Calculated properties

Formula, Symmetry, System, Method, Remark, Result, experiment
Mo2Pt3Pd, Pmm2, -1% isotropic strain within the (001) plane, DFT-PBEsol, -, longest distance from Pt to its first shell of neighbours 2.815 Å; strain normal to the (001) plane 0.703 %, -
Cd2Sb2Te5, P-3m1, -, r2SCAN+rVV10, doubtful: it includes the strain energy of another functional's geometry, formation energy -0.25 eV per atom, -
BaSrHf2O6, P4/mmm, uniaxial [110] strain of -1%, DFT (r2SCAN), -, volume 14.1 Å³ per atom, -
TaNbAl6, Cmmm, -1.5% biaxial strain in the (010) plane, DFT-PBE, -, calculated band gap 0.00 eV, -
As2Se3, -, "sheet, +1.2% uniaxial strain along a shortest lattice vector", DFT (LDA), -, transverse strain in the plane -0.519 %, -
zirconium(IV) telluride, P-3m1, "(0001) in-plane biaxial strain of +1.5%, no out-of-plane cell relaxation", DFT (LDA), -, lowest optical phonon at the zone centre (negative if imaginary) 103.3 cm⁻¹, -
MnZn, Pm-3m, -, hybrid DFT (HSE06), -, largest spin moment on one atom 3.973 μB, "Mn0.50Zn0.50 (alloy, β1, CsCl type, Pm-3m): ordered moment = 3.4 μB (for Mn, canted, total Mn moment, neutron diffraction)"
Ta2WPtSe8, P3m1, -, PBE+D3(BJ), -, volume 20.7 Å³ per atom, -
Fe2TeSe, P-6m2, at 3 GPa, DFT-PBEsol, -, volume 20.1 Å³ per atom, -
W2O3S3, Cmm2, P = 4 GPa, DFT-PBE, -, density of states within about 0.2 eV of the Fermi level 0.148 states/eV per atom, -
AlB3N4, P3m1, "(11-20) in-plane biaxial strain of +2%, no out-of-plane cell relaxation", GW (G₀W₀@PBE), -, calculated band gap 4.94 eV, -
FePt6Si, P4/mmm, -, DFT-PBEsol, -, density of states within about 0.4 eV of the Fermi level 0.757 states/eV per atom; largest spin moment on one atom 3.297 μB, -
Pb2SeTe, R3m, -, PET-OMat-S (machine-learned potential), doubtful: it relaxed to a cell whose proportions differ from the given one's by over 8%, volume 42.9 Å³ per atom, -
MoSeTe, -, freestanding sheet, DFT-PBE, doubtful, ionization potential 4.74 eV, -
CrPt2CoO4, P-1, -, DFT-PBEsol, -, lattice constant a 2.829 Å; lattice constant b 4.903 Å; lattice constant c 6.231 Å; density 11.25 g/cm³; mean distance to the nearest neighbour 1.931 Å; shortest distance from Co to its first shell of neighbours 1.902 Å, -
HfSnTe4, -, sheet, DFT-PBEsol, -, work function 5.27 eV, -
BiSeCl, Pnma, at 4.5 GPa, DFT-PBE, -, lowest optical phonon at the zone centre (negative if imaginary) 30.08 cm⁻¹; mean electronic relative permittivity 9.659; long-wavelength refractive index (mean over directions) 3.108, -
rock-salt KCl, Fm-3m, -, DFT-PBEsol, -, density 2.042 g/cm³; mean distance to the nearest neighbour 3.118 Å; lattice constant a 6.236 Å; mean distance from the Cl site to its 6 nearest neighbours 3.118 Å, "density = 1.98 g/cm³ (sylvine), a = 6.293 Å (sylvite, rock salt, 298 K, X-ray diffraction)"
MoReTe4, P-6m2, -, rev-vdW-DF2, -, density of states within about 0.2 eV of the Fermi level 0.645 states/eV per atom, -
MgZnO2, P3m1, -, DFT-PBE, -, shear modulus (Hill average) 44.42 GPa; Young's modulus (Hill average) 118.9 GPa; energy relative to the I-42d structure -12.90 meV/atom, -
Ga2Al3P2As3, Cm, -, DFT-PBEsol, -, formation energy -0.42 eV per atom, -
Rb4ZrSe4, P-43m, -, optB88-vdW, -, mean electron effective mass 0.44 electron masses, -
Sc2AsPO8, I-4m2, -, mBJ, -, hole mass (harmonic mean over directions) 4.059 m_e, -
SnMoS2Se2, P-6m2, +1% isotropic strain within the (0001) plane, rev-vdW-DF2, -, lattice constant a 3.495 Å; lattice constant c 12.29 Å; density 5.577 g/cm³; mean distance to the nearest neighbour 2.591 Å; shortest distance from Sn to its first shell of neighbours 2.598 Å; longest distance from Sn to its first shell of neighbours 2.598 Å, -